Simulation summary

Li12Sc4SO11 [Amm2, #38]; DFT-PBEsol; ρ_calc: 2.401 g/cm3; mean nearest-neighbor separation: 1.947 Å; lattice parameter a: 3.521 Å; cell parameter along the b axis: 13.53 Å; cell length c: 13.68 Å; average of the 4 shortest interatomic distances from the Sc site: 2.072 Å
Zn3S2Se [Imm2, #44]; DFT-PBEsol; maximum first-shell Zn–neighbour separation r_max: 2.438 Å
Pb2BiTaO6 [Amm2]; HSE06@PBE; calculated direct gap Eg,dir: 2.803 eV
TiSiC2 [P63mc], +3% biaxial strain in the (0001) plane; DFT-HSE06; calculated energy gap: 2.10 eV
SnSe, sheet; HSE06@PBE; conduction band minimum below the vacuum level: 3.24 eV
ordered Sn0.5Si0.5S2 [I-4, #82]; PBE0@PBE; calculated direct gap Eg,dir: 4.014 eV
Li3Cd intermetallic [Fm-3m, #225]; DFT-PBEsol (remark: without LO-TO splitting); highest phonon wavenumber at q = 0 (without LO–TO splitting): 354 cm^-1
ordered Hf0.125Ti0.875Si [Pm, #6]; DFT-PBE; V/N: 15.2 Å³/atom